Calculated properties

Q: What does r²SCAN + T-matrix and Boltzmann transport give for a Ta-on-Al substitution in zinc-blende AlP (defect conc. 1E20/cm³, zero charge, 2 unpaired e⁻) (remark: this method missed its lab check; leaves out scattering by the defect's spin or reorientation)?
A: The phonon thermal conductivity at room temperature with mean free paths limited to 20 nm by boundary scattering is 10.9 W/m-K, the phonon thermal conductivity at room temperature with mean free paths limited to 100 nm by boundary scattering is 20.3 W/m-K and the phonon thermal conductivity at room temperature with mean free paths limited to 1000 nm by boundary scattering is 29.0 W/m-K.

Q: What does r2SCAN meta-GGA give for an O atom (bonded to 1 In, 1 Ga and 1 Zn; 2.72 Å from the defect) at an O vacancy holding one H (charge -1; as H on metal; the missing O was bonded to 1 In, 2 Ga and 1 Zn; nearest metals Ga at 1.8 Å, Ga at 2.1 Å, In at 2.3 Å, Zn at 2.4 Å and In at 3.7 Å) in amorphous InGaZnO4 (remark: such values missed their lab check; a learned potential made the glass; metals trap two of the electrons, and in HSE06 such forms are almost never as stable as charge +1)?
A: The electric quadrupole coupling constant C_Q of the O-17 nucleus is 3.81 MHz and the quadrupole asymmetry parameter η is 0.82.

Q: What does rev-vdW-DF2 give for an ordered monolayer of the carboxylic acid C7H5F9O2 (R-COOH → RCOO* + H*, R = 1H,1H,2H,2H-perfluorohexyl, H* on a surface anion) on clean (111) facet of Cu$_2$O (coverage 2.15 molecules nm⁻², 2 per surface cell) (remark: this kind of calculation missed its lab check; such tilts were far too large; a non-stoichiometric surface may be more stable; protons moved, so the layer isn't quite the equation's product; includes a rearrangement of the surface)?
A: The average tail tilt angle from the surface normal is 71 degrees.

Q: What does r²SCAN-D4//ωB97X-D3(BJ) give for the loss of Cl⁻ from CClBrI$_2$ on gas-phase electron attachment to leave neutral CBrI$_2$ (remark: not checked against measurements)?
A: The minimum energy thermochemically required for the reaction at 0 K is -0.93 eV.

Q: What does scalar-relativistic PBE0 give for an isolated pair of neutral Sr and Y atoms (lowest electronic state found, head-on collision, by centre-of-mass energy) (remark: not checked against measurements)?
A: The classical turning point at 1 eV is 2.531 Å, the classical turning point at 3 eV is 2.181 Å, the classical turning point at 10 eV is 1.820 Å, the classical turning point at 30 eV is 1.515 Å, the classical turning point at 100 eV is 1.188 Å and the classical turning point at 300 eV is 0.907 Å.

Q: What does r²SCAN on r²SCAN+rVV10 geometries give for a free-standing (-201) film of 6 cation layers cut from β (C2/m) Ga2O3 (indexed on a 12.2 × 3.0 × 5.8 Å cell, 2×1 cell, with 2 H2O taken up on each face per 45 Å² cell) (remark: not checked against measurements; sensitive to the arrangement of H)?
A: The unsigned vacuum potential jump ΔV$_{vac}$ between opposite faces is 0.01 eV.

Q: What does ωB97M-V/SMD//B3LYP-D4 with no outer waters give for the aqueous [Ti(OH)$_4$(H$_2$O)$_2$] complex (distorted octahedral singlet complex)?
A: The smallest WBI between Ti and coordinated OH⁻ is 0.77, the WBI_max(Ti–OH) is 0.96, the lowest Wiberg index between titanium and an aqua ligand is 0.17 and the largest Wiberg index between titanium and any aqua ligand is 0.22.

Q: What does RPBE//r²SCAN+rVV10 give for the etch step (*Si)SiCl3 + Cl2(g) → *SiCl + SiCl4(g) (Cl2 breaking the last Si-Si back bond; once the site has reacted with 2 Cl2; Ge in place of one of the site's Si neighbours) on Si(100)-(2×1) slab fully Cl-capped at the dimers, one Cl per dimer atom (1.18 nm² surface cell) (remark: not checked against measurements; includes the strain of a crowded layer)?
A: The reaction energy ΔE = E(separated products) − E(separated reactants) is -5.31 eV.